Computed values

With detailed balance with unit sticking on r2SCAN+rVV10//rev-vdW-DF2, we obtain for N2 adsorbed on Mo(321) (remark: the same calculation in rev-vdW-DF2 missed its lab check on binding energies) a desorption rate constant at 200 °C, log10(k/s⁻¹) of -4.6, a desorption rate constant at 300 °C, log10(k/s⁻¹) of -0.9 and a desorption rate constant at 400 °C, log10(k/s⁻¹) of 1.7.